Simulation summary

r2SCAN meta-GGA gives orthorhombic Y3PdZn intermetallic (Fmmm) a first-neighbor distance r(Zn–Zn) of 2.43 Å and a nearest-neighbour Y–Pd distance of 2.95 Å.

r²SCAN+rVV10 gives C15H14BrMnN2O3S (P-1) a nearest-neighbour Mn–Br distance of 2.56 Å.

r2SCAN meta-GGA predicts that tetragonal YPdIn5 intermetallic (P4/mmm) has a nearest-neighbour Pd–In distance of 2.79 Å, a first-neighbor distance r(In–In) of 3.01 Å and a nearest-neighbour Y–In distance of 3.22 Å.

r2SCAN meta-GGA predicts that cubic ScCoIrGa intermetallic (F-43m) has a nearest-neighbour Co–Ga distance of 2.65 Å, a nearest-neighbour Ir–Ga distance of 2.65 Å and a nearest-neighbour Sc–Co distance of 2.65 Å.

r²SCAN+rVV10 gives CsFeP2S7 (C2) a nearest-neighbour P–S distance of 2.01 Å, a nearest-neighbour Fe–S distance of 2.44 Å and a nearest-neighbour Cs–S distance of 3.50 Å.

r2SCAN meta-GGA gives tetragonal BaPt2ZnAl intermetallic (I-4m2) a nearest-neighbour Pt–Al distance of 2.56 Å, a nearest-neighbour Pt–Zn distance of 2.56 Å and a nearest-neighbour Ba–Pt distance of 3.37 Å.

r²SCAN+rVV10 predicts that tetragonal barium cadmium bismuth fluoride (BaCdBiF) (P4/nmm) has a nearest-neighbour Ba–F distance of 2.68 Å and a nearest-neighbour Cd–Bi distance of 2.99 Å.

r2SCAN meta-GGA predicts that orthorhombic lanthanum praseodymium zirconium oxide (LaPrZr2O7) (Imma) has a nearest-neighbour Zr–O distance of 2.10 Å, a nearest-neighbour La–O distance of 2.34 Å and a nearest-neighbour Pr–O distance of 2.34 Å.

r²SCAN+rVV10 gives monoclinic C9H8ClCoN3O3 (Cc) a first-neighbor distance r(C–C) of 1.38 Å, a nearest-neighbour Co–O distance of 2.03 Å and a nearest-neighbour H–Cl distance of 2.25 Å.

r²SCAN+U gives tetragonal cesium silver copper fluoride (Cs2AgCuF6) (I4/mmm) a nearest-neighbour Cu–F distance of 1.92 Å, a nearest-neighbour Ag–F distance of 2.05 Å and a nearest-neighbour Cs–F distance of 3.06 Å.

r²SCAN+rVV10 predicts that monoclinic Tl5AsS4 (C2/m) has a nearest-neighbour As–S distance of 2.61 Å and a nearest-neighbour Tl–S distance of 2.82 Å.

r2SCAN meta-GGA gives tetragonal strontium palladium copper silicide (Sr2Pd4CuSi3) (P-4m2) a nearest-neighbour Pd–Si distance of 2.46 Å, a nearest-neighbour Pd–Cu distance of 2.52 Å and a nearest-neighbour Sr–Cu distance of 3.24 Å.

r2SCAN meta-GGA predicts that orthorhombic ScAg5Zn6 intermetallic (Immm) has a nearest-neighbour Ag–Zn distance of 2.69 Å and a nearest-neighbour Sc–Zn distance of 2.84 Å.

r²SCAN+rVV10 gives Nd2(C2O4)3·6H2O (P-1) a nearest-neighbour H–O distance of 0.97 Å, a nearest-neighbour C–O distance of 1.25 Å and a nearest-neighbour Nd–O distance of 2.45 Å.

r2SCAN meta-GGA gives cubic Zn8As5P (F-43m) a nearest-neighbour Zn–P distance of 2.32 Å and a nearest-neighbour Zn–As distance of 2.40 Å.

r²SCAN+rVV10 predicts that monoclinic C10H22N4O10 (C2) has a nearest-neighbour H–O distance of 0.97 Å, a nearest-neighbour H–N distance of 1.03 Å, a nearest-neighbour C–H distance of 1.08 Å, a nearest-neighbour C–O distance of 1.25 Å and a first-neighbor distance r(C–C) of 1.39 Å.

r2SCAN meta-GGA gives tetragonal ZrIr4Ga3 intermetallic (P4/mmm) a nearest-neighbour Ir–Ga distance of 2.62 Å and a nearest-neighbour Zr–Ir distance of 2.78 Å.

r2SCAN meta-GGA predicts that hexagonal Ti6BBi2 (P-62m) has a nearest-neighbour Ti–B distance of 2.37 Å and a nearest-neighbour Ti–Bi distance of 2.88 Å.

r²SCAN+rVV10 predicts that PdAuBi6 (R-3) has a nearest-neighbour Pd–Bi distance of 2.78 Å and a nearest-neighbour Au–Bi distance of 2.89 Å.

r2SCAN meta-GGA gives orthorhombic V6AuSn intermetallic (Amm2) a first-neighbor distance r(V–V) of 2.52 Å, a nearest-neighbour V–Au distance of 2.70 Å and a nearest-neighbour V–Sn distance of 2.72 Å.

r2SCAN meta-GGA gives LiAc2PdO6 (P21/c) a nearest-neighbour Pd–O distance of 1.97 Å, a nearest-neighbour Li–O distance of 2.04 Å and a nearest-neighbour Ac–O distance of 2.56 Å.

r2SCAN meta-GGA gives tetragonal Pd9In2Bi intermetallic (P4/mmm) a nearest-neighbour Pd–In distance of 2.81 Å, a first-neighbor distance r(Pd–Pd) of 2.82 Å and a nearest-neighbour Pd–Bi distance of 2.84 Å.

r²SCAN+rVV10 gives orthorhombic C7H7I2N (Pbcn) a nearest-neighbour C–H distance of 1.09 Å, a nearest-neighbour C–N distance of 1.32 Å, a first-neighbor distance r(C–C) of 1.39 Å and a nearest-neighbour C–I distance of 2.12 Å.

r²SCAN+rVV10 predicts that trigonal nickel gallium telluride (Ni2GaTe3) (P-3m1) has a nearest-neighbour Ni–Te distance of 2.50 Å and a nearest-neighbour Ni–Ga distance of 2.53 Å.